Compound; Space group; System; Functional; Result
AlN; P63mc; C on N's site at the threading edge (a-type) dislocation, Burgers vector 1/3⟨11-20⟩, line along [0001], glide plane (1-100), core structure: 4 ring, one defect per 10.0 Å of line; r2SCAN meta-GGA; "distance from C to its nearest atom (at the core, charge -1) 2.08 Å; Löwdin charge of C (at the core, charge -1) -1.06 e; distance of its best site from the core's centre (charge -1) 0.3 Å; excess Voronoi volume of its best site in the clean core (charge -1) 16.3 %"
W; Im-3m; C occupying an interstitial site at a ⟨100⟩ dislocation of edge character, Burgers vector ⟨100⟩, line along ⟨011⟩, glide plane (011), one defect per 8.9 Å of line; DFT (PBEsol); "distance from C to its nearest atom (at the core) 2.09 Å; Löwdin charge of C (at the core) -0.74 e; distance of its best site from the core's centre 3.3 Å; excess Voronoi volume of its best site in the clean core 15.0 %"